Simulation summary

Sc6Bi2Sb3Te (C2/m) was studied in r²SCAN+rVV10, where its interband ε2 (3 eV) equals 14 and its interband ε2 (5 eV) equals 7.4.

Within DFT (r2SCAN), SrAuIn3 (I4mm) is found to have an interband ε2 (3 eV) of 13 and an interband ε2 (5 eV) of 3.6.

Within DFT (r2SCAN), Hf2ZrNi9 (P4/mmm) is found to have an interband ε2 (3 eV) of 27 and an interband ε2 (5 eV) of 7.3.

Within DFT (r2SCAN), Ca3Zn (Pnma) is found to have an interband ε2 (0.5 eV) of 96, an interband ε2 (0.75 eV) of 46, an interband ε2 (1 eV) of 25, an interband ε2 (1.25 eV) of 13, an interband ε2 (1.5 eV) of 9.3 and an interband ε2 (2 eV) of 5.1.

Within DFT (r2SCAN), LaPd4Cu (Cmmm) is found to have an interband ε2 (3 eV) of 12 and an interband ε2 (5 eV) of 7.6.

Within DFT (r2SCAN), Ag3ZnAl3 (R3m) is found to have an interband ε2 (0.5 eV) of 37, an interband ε2 (0.75 eV) of 23, an interband ε2 (1 eV) of 18, an interband ε2 (1.25 eV) of 38, an interband ε2 (1.5 eV) of 44 and an interband ε2 (2 eV) of 32.

Within r²SCAN+rVV10, Sn3P2Se6 (P-3) is found to have an interband ε2 (0.5 eV) of 0.01, an interband ε2 (0.75 eV) of 0.67, an interband ε2 (1 eV) of 6.0, an interband ε2 (1.25 eV) of 8.1, an interband ε2 (1.5 eV) of 9.6 and an interband ε2 (2 eV) of 9.5.

RhZn2 (Fddd) was studied in DFT (r2SCAN), where its interband ε2 (3 eV) equals 11 and its interband ε2 (5 eV) equals 9.6.

Within DFT (r2SCAN), rock-salt neodymium monophosphide is found to have an interband ε2 (3 eV) of 8.6 and an interband ε2 (5 eV) of 8.6.

Sc2Pd4Sn3 (P-3m1) was studied in DFT (r2SCAN), where its interband ε2 (3 eV) equals 14 and its interband ε2 (5 eV) equals 9.5.

Ta4GeC2P (P-6m2) was studied in DFT (r2SCAN), where its interband ε2 (3 eV) equals 16 and its interband ε2 (5 eV) equals 11.

Within r²SCAN+rVV10, Ba2GaGeAs (P21/m) is found to have an interband ε2 (0.5 eV) of 1.8, an interband ε2 (0.75 eV) of 12, an interband ε2 (1 eV) of 16, an interband ε2 (1.25 eV) of 12, an interband ε2 (1.5 eV) of 9.4 and an interband ε2 (2 eV) of 10.

Cs2PbF5 (Immm) was studied in DFT (r2SCAN), where its interband ε2 (3 eV) equals 0.02 and its interband ε2 (5 eV) equals 1.6.

Ta2Mo9 (C2/m) was studied in DFT (r2SCAN), where its interband ε2 (0.5 eV) equals 64, its interband ε2 (0.75 eV) equals 34, its interband ε2 (1 eV) equals 31, its interband ε2 (1.25 eV) equals 32, its interband ε2 (1.5 eV) equals 33 and its interband ε2 (2 eV) equals 29.

α-La3Al11 was studied in DFT (r2SCAN), where its interband ε2 (3 eV) equals 17 and its interband ε2 (5 eV) equals 6.4.

Sc6C2Sb3 (I4/mmm) was studied in DFT (r2SCAN), where its interband ε2 (0.5 eV) equals 26, its interband ε2 (0.75 eV) equals 18, its interband ε2 (1 eV) equals 9.2, its interband ε2 (1.25 eV) equals 9.1, its interband ε2 (1.5 eV) equals 7.5 and its interband ε2 (2 eV) equals 11.